{"formula": "Ga4AlP3Sb2", "sg": "Cm", "xc": "r2SCAN+SOC", "hole mass (harmonic mean over directions) [m_e]": 0.177}
{"formula": "RhIn2", "sg": "Fm-3m", "case": "(110) surface, 11.1 Å film", "xc": "r²SCAN", "work function [eV]": 4.29}
{"formula": "GeS2", "sg": "I-42d", "xc": "B3PW91", "calculated widest gap near the Fermi level [eV]": 4.159, "calculated gap between filled and empty levels [eV]": 4.159, "lab value": "GeS2 (amorphous): optical gap = 3.15 eV"}
{"formula": "TlGeF2Br", "sg": "P21/m", "case": "2D sheet, 2-layer-thick film", "xc": "HISS+SOC", "remark": "doubtful: the cell may not be fully relaxed", "calculated band gap [eV]": 3.66}
{"formula": "Sc2InS (11-20) surface", "sg": "R3m", "case": "d_slab = 5.3 Å", "xc": "HSE", "density of states within about 0.2 eV of the Fermi level [states/eV per atom]": 0.496}
{"formula": "Ta2NbWC2", "sg": "P3m1", "case": "(11-20) surface, 9.3 Å film", "xc": "r²SCAN", "surface energy [J/m²]": 3.59}
{"formula": "AuBiSbF12", "sg": "P1", "xc": "rev-vdW-DF2", "volume [Å³ per atom]": 15.1}
{"formula": "rutile TiO2", "case": "Rh dopant on a Ti site (RhTi), site fraction 1/16", "xc": "GGA-PBEsol", "calculated widest gap near the Fermi level [eV]": 1.050, "calculated gap between filled and empty levels [eV]": 0.000, "lab value": "undoped TiO2 (rutile, P42/mnm): band gap = 3.1 eV (bulk)"}
{"formula": "Hg2Zn2SeTe3", "sg": "R3m", "case": "Cl dopant on a Se site (ClSe), site fraction 1/4", "xc": "r²SCAN", "substitution energy [eV]": 0.29}
{"formula": "TiMn2Sb (110) surface", "sg": "Fm-3m", "case": "d_slab = 4.2 Å", "xc": "r²SCAN", "remark": "doubtful", "magnetic moment [μB per atom]": 1.26}
{"formula": "MoAs", "sg": "P-6m2", "case": "(11-20) surface, 10.0 Å film", "xc": "rMS-RPBEl", "calculated band gap [eV]": 0.00}
{"formula": "BaCaCdSb2", "sg": "Cmc21", "case": "neutral Sb-on-Cd antisite defect (SbCd), 30-atom supercell", "xc": "BLYP", "remark": "doubtful: the moment doesn't fit the electron count, so bands are partly filled on this k-mesh", "net spin moment of the cell [μB]": 0.667, "largest spin moment on one atom [μB]": 0.187}